Computed values

With GGA-PBEsol, we obtain for K2UO4 [#65] a lowest ω_opt(Γ) (< 0 if imaginary) of 66.21 cm-1, an average ε∞ of 2.963 and a long-wavelength index of refraction (isotropic average) of 1.721.
With PET-OMAD-S (machine-learned potential), we obtain for PbSnBeSe3 [#107] a lowest ω_opt(Γ) (< 0 if imaginary) of -322.8 cm-1.
Calculations on PbGe4S2Te3 [#8] with SevenNet-l3i5 (machine-learned potential) yield a lowest ω_opt(Γ) (< 0 if imaginary) of 32.76 cm-1.
Calculations on Cr7Sn [#139] with r²SCAN (remark: doubtful) yield a lowest ω_opt(Γ) (< 0 if imaginary) of 147.2 cm-1.
With PET-OMat-S (machine-learned potential), we obtain for Sc3CoZn2 [#123] a lowest ω_opt(Γ) (< 0 if imaginary) of 93.02 cm-1.
With GAM, we obtain for Mg4STe3 [P3m1] a lowest ω_opt(Γ) (< 0 if imaginary) of 34.15 cm-1.
Calculations on CoPd2Ni5 [#65] with PET-OMat-S (machine-learned potential) yield a lowest ω_opt(Γ) (< 0 if imaginary) of 90.68 cm-1.
With PET-MAD-S 1.6+D3(BJ) (machine-learned potential), we obtain for oxammite (C2H10N2O5) a lowest ω_opt(Γ) (< 0 if imaginary) of 67.61 cm-1.